O-vacancy defect in low-density a-InGaZnO4 (5.53 g cm⁻³), independent structural model 3 with 168 atoms / r²SCAN (remark: a learned potential made the glass; not checked against measurements) / all-O-site mean energy relative to the global minimum found, q = +2, each site only locally optimized: 1.70 eV / site-to-site standard deviation of the energy across all O sites, charge state +2, local relaxation only: 0.70 eV
interstitial H in amorphous In-Zn oxide (In:Zn = 2:1), 168-atom sample no. 5 / r²SCAN (remark: a learned potential made the glass; not checked against measurements) / average energy across every O site relative to the most stable form found, +1 charge state: 0.86 eV / standard deviation of the energy distribution over all O sites, +1 charge state: 0.36 eV
an O vacancy in amorphous In-Ga-Zn oxide (In:Ga:Zn = 1:2:1), 171-atom sample no. 3 / r²SCAN (remark: a learned potential made the glass; not checked against measurements) / all-O-site mean energy relative to the global minimum found, q = +2, each site only locally optimized: 1.74 eV / site-to-site standard deviation of the energy across all O sites, charge state +2, local relaxation only: 0.76 eV
amorphous indium gallium oxide (In:Ga = 3:1 in atomic ratio) with interstitial hydrogen, independent structural model 2 with 180 atoms / r²SCAN (remark: a learned potential made the glass; not checked against measurements) / average energy across every O site relative to the most stable form found, +1 charge state: 0.88 eV / standard deviation of the energy distribution over all O sites, +1 charge state: 0.41 eV
amorphous In2O3 with an O vacancy, independent structural model 7 with 180 atoms / r²SCAN (remark: a learned potential made the glass; not checked against measurements) / all-O-site mean energy relative to the global minimum found, q = +2, each site only locally optimized: 1.62 eV / site-to-site standard deviation of the energy across all O sites, charge state +2, local relaxation only: 0.54 eV
amorphous gallium zinc oxide (Ga:Zn = 2:1 in atomic ratio) with interstitial hydrogen, independent structural model 5 with 168 atoms / r²SCAN (remark: a learned potential made the glass; not checked against measurements) / average energy across every O site relative to the most stable form found, +1 charge state: 0.70 eV / standard deviation of the energy distribution over all O sites, +1 charge state: 0.35 eV
O vacancy in amorphous In–Ga–Zn–O with a cation ratio In:Ga:Zn of 10:1:1, independent structural model 1 with 177 atoms / r²SCAN (remark: a learned potential made the glass; not checked against measurements) / all-O-site mean energy relative to the global minimum found, q = +2, each site only locally optimized: 1.21 eV / site-to-site standard deviation of the energy across all O sites, charge state +2, local relaxation only: 0.59 eV
O vacancy in amorphous In–Ga–Zn–O with a cation ratio In:Ga:Zn of 2:1:3, independent structural model 2 with 162 atoms / r²SCAN (remark: a learned potential made the glass; not checked against measurements) / all-O-site mean energy relative to the global minimum found, q = +2, each site only locally optimized: 1.56 eV / site-to-site standard deviation of the energy across all O sites, charge state +2, local relaxation only: 0.73 eV
O-vacancy defect in an a-Ga-Zn-O film composition of Ga:Zn = 5:1 (atomic), independent structural model 3 with 174 atoms / r²SCAN (remark: a learned potential made the glass; not checked against measurements) / all-O-site mean energy relative to the global minimum found, q = +2, each site only locally optimized: 2.27 eV / site-to-site standard deviation of the energy across all O sites, charge state +2, local relaxation only: 0.88 eV
interstitial H in amorphous In-Ga-Zn-O with an In:Ga:Zn atomic ratio of 4:1:1, independent structural model 3 with 174 atoms / r²SCAN (remark: a learned potential made the glass; not checked against measurements) / average energy across every O site relative to the most stable form found, +1 charge state: 0.78 eV / standard deviation of the energy distribution over all O sites, +1 charge state: 0.38 eV
interstitial H in amorphous In-Ga-Zn-O with an In:Ga:Zn atomic ratio of 2:3:1, independent structural model 5 with 174 atoms / r²SCAN (remark: a learned potential made the glass; not checked against measurements) / average energy across every O site relative to the most stable form found, +1 charge state: 1.07 eV / standard deviation of the energy distribution over all O sites, +1 charge state: 0.41 eV
O vacancy in amorphous In–Ga–Zn–O with a cation ratio In:Ga:Zn of 1:3:6, independent structural model 5 with 154 atoms / r²SCAN (remark: a learned potential made the glass; not checked against measurements) / all-O-site mean energy relative to the global minimum found, q = +2, each site only locally optimized: 1.72 eV / site-to-site standard deviation of the energy across all O sites, charge state +2, local relaxation only: 0.72 eV
interstitial H in amorphous In-Zn oxide (In:Zn = 5:1), 174-atom sample no. 4 / r²SCAN (remark: a learned potential made the glass; not checked against measurements) / average energy across every O site relative to the most stable form found, +1 charge state: 0.93 eV / standard deviation of the energy distribution over all O sites, +1 charge state: 0.38 eV
O-vacancy defect in an a-In-Ga-O film composition of In:Ga = 1:5 (atomic), independent structural model 3 with 180 atoms / r²SCAN (remark: a learned potential made the glass; not checked against measurements) / all-O-site mean energy relative to the global minimum found, q = +2, each site only locally optimized: 1.89 eV / site-to-site standard deviation of the energy across all O sites, charge state +2, local relaxation only: 0.73 eV
amorphous indium gallium oxide (In:Ga = 2:1 in atomic ratio) with interstitial hydrogen, independent structural model 3 with 180 atoms / r²SCAN (remark: a learned potential made the glass; not checked against measurements) / average energy across every O site relative to the most stable form found, +1 charge state: 0.96 eV / standard deviation of the energy distribution over all O sites, +1 charge state: 0.42 eV
interstitial H in amorphous In-Ga-Zn oxide (In:Ga:Zn = 1:3:2), 168-atom sample no. 1 / r²SCAN (remark: a learned potential made the glass; not checked against measurements) / average energy across every O site relative to the most stable form found, +1 charge state: 0.91 eV / standard deviation of the energy distribution over all O sites, +1 charge state: 0.35 eV